anatase-type SnO2 (I41/amd) by MS-B86bl → total-energy difference E − E_Pbcn 34.25 meV per atom
C10H6Br2N2O4 (P-1, #2) by r²SCAN+D4 → cell volume per atom 12.2 Å³/atom
GeCrF6 (R-3, #148) by PBEsol → net magnetic moment μ 0.50 μB/atom
In2Ga2N3As (P3m1, #156), +0.8% [0001] uniaxial strain by PBEsol → cell volume per atom 16.0 Å³/atom
Ti-Au compound TiAu (Pm-3m, #221), in the unit cell of WAu by r2SCAN (remark: without LO-TO splitting) → maximum zone-center phonon frequency (no LO-TO splitting) 163 1/cm
Zn5SnS5Se (Pm, #6) by PET-OMat-S (machine-learned potential) (remark: without LO-TO splitting) → maximum zone-center phonon frequency (no LO-TO splitting) 325 1/cm
V-Mn compound V4Mn (R-3m, #166) by r2SCAN → D_calc 6.845 g cm⁻³, average nearest-neighbor distance ⟨dNN⟩ 2.489 Å, unit-cell parameter a 4.092 Å, lattice parameter c 12.98 Å, average Mn-site bond length (8 nearest neighbors) 2.507 Å
NaLiHfTeO6 (R3) by HSE06 → cell volume per atom 12.6 Å³/atom